DFT results

Compound, Symmetry, Functional, Remark, Highest Γ-point phonon frequency [1/cm]
AgAl6, C2/m, MACE-MPA-0 (machine-learned potential), without LO-TO splitting, 260
CdHg2STe2, P3m1, Stillinger-Weber (force field), without LO-TO splitting, 338
Mg2Pt3O8, R-3m, SevenNet-l3i5 (machine-learned potential), without LO-TO splitting, 626
Na3Ag2Cl5, R-3m, PET-MAD-S 1.6 (machine-learned potential), without LO-TO splitting, 240
Hf2TiC3, P-3m1, PET-OMAD-S (machine-learned potential), without LO-TO splitting, 668
MnFe3, Cmmm, MEAM (force field), without LO-TO splitting, 272
NiCu2Al3, P-3m1, PET-OMat-S (machine-learned potential), without LO-TO splitting, 322
NiAs2, Fm-3m, PBE, without LO-TO splitting, 165
CdInAlO4, R3m, PBEsol, without LO-TO splitting, 672
RuFe2Ni, P4/mmm, SevenNet-0 (machine-learned potential), without LO-TO splitting, 243
CuIn4, Ccce, PET-OMAD-S (machine-learned potential), without LO-TO splitting, 169
InGa3C3, P-6m2, PBEsol, without LO-TO splitting, 672
TaNb2Al9, Immm, MACE-MPA-0 (machine-learned potential), without LO-TO splitting, 371
RuCu2Al6, P-3m1, PBE, without LO-TO splitting, 294
Ni2AuAg, C2/m, PBE, without LO-TO splitting, 229
HfWO4, Cmmm, PET-OMAD-S (machine-learned potential), without LO-TO splitting, 721